Calculations on the reaction [C3H2N2]H* + MoCl5 → [C3H2N2]MoCl4* + HCl at a full inhibitor layer of imidazole (bound by imidazole → C3H3N2* + ½ H2; 6.1 per nm²) on clean W(110) surface (1.48 nm² cell) with r²SCAN+rVV10 (remark: not checked against measurements; from a constrained structure, not a true saddle) yield a transition-state energy (relative to the separated reactants) of -1.38 eV. Calculations on the reaction Ru(PhEt)(Et-chd·H)* + H2 → RuH(PhEt)(Et-chd·H)* + H* (with that H on an atom that held the fragment) on hydroxylated monoclinic ZrO2(-111), with 4.5 bridging OH per nm², carrying the product of O-H* + Ru(PhEt)(Et-chd) → O-Ru(PhEt)(Et-chd·H)* (1.33 nm² cell) with HSE06-D3(BJ)//r²SCAN+rVV10 (remark: not checked against measurements; a higher saddle may lie on the way; a lower path may exist; an unconfirmed saddle; the reference surface relaxed to a lower form; the surface rearranged as it relaxed) yield a transition-state energy (relative to the separated reactants) of 0.76 eV. With rev-vdW-DF2//r²SCAN+rVV10, we obtain for the reaction [C2H5O]* + Ru(tmm)(CO)3 → [C2H5O]Ru(tmm)(CO)2* + CO (Ru(tmm)(CO)3 = tricarbonyl(trimethylenemethane)ruthenium) at a full inhibitor layer of ethanol (bound by EtOH + OH* → C2H5O* + H2O; 3.4 per nm²), less one molecule per cell, on amorphous MoO3, OH coverage 4.1 nm⁻² (native MoOx model) (1.46 nm² cell) (remark: not checked against measurements; from a constrained structure, not a true saddle; one patch of a glass that a learned potential made) a transition-state energy (relative to the separated reactants) of 1.34 eV and an activation barrier (from the adsorbed state) of 1.91 eV. With ωB97M-V//r²SCAN+rVV10, we obtain for the reaction O-H* + Ru(EtCp)2 → O-Ru(EtCp)* + EtCpH (Ru(EtCp)2 = bis(ethylcyclopentadienyl)ruthenium) at a full inhibitor layer of aniline (bound by aniline + OH* → C6H6N* + H2O; 4.6 per nm²), less one molecule per cell, on hydroxylated monoclinic HfO2(-111) slab with a terminal OH density of 2.3 nm⁻² and a bridging OH density of 2.3 nm⁻² (1.31 nm² cell) (remark: not checked against measurements; from a constrained structure, not a true saddle) a transition-state energy (relative to the separated reactants) of 5.76 eV, an activation barrier (from the adsorbed state) of 6.71 eV and a shift of the transition-state energy by the inhibitor (inhibited less uninhibited surface, each at its best site) of 4.48 eV.